| compound | symmetry | case | method | remark | net magnetic moment of the simulation cell (spin only) [Bohr magnetons] | largest atomic spin magnetic moment [Bohr magnetons] |
|---|---|---|---|---|---|---|
| ordered Ga0.2Al0.8Sb | I-4, tetragonal | point defect Cu_i^{0}, supercell size: 30 atoms | B3LYP | doubtful | 0.500 | 0.085 |